Calculated properties

MgTi2O4 in Fd-3m (-2.4% [111] uniaxial strain) was studied in PET-OMAD-S (machine-learned potential), where its strain-induced change in total energy equals 2.258 meV/atom and its uniaxial stress (tension positive) equals -2.835 GPa. In3Ga3PAs5 in R3 (+0.5% [0001] uniaxial strain) was studied in GGA-PBEsol, where its strain-induced change in total energy equals 0.212 meV/atom and its uniaxial stress (tension positive) equals 0.598 GPa. rock-salt YN in Fm-3m (+1.6% biaxial strain in the (110) plane) was studied in GGA-PBEsol, where its strain-induced change in total energy equals 8.538 meV/atom and its mean biaxial stress (tension positive) equals 5.870 GPa. Within HISS, CaRh3Ge2 in P6/mmm (-2% uniaxial strain along [0001]) is found to have a strain-induced change in total energy of 4.312 meV/atom and a uniaxial stress (tension positive) of -4.338 GPa.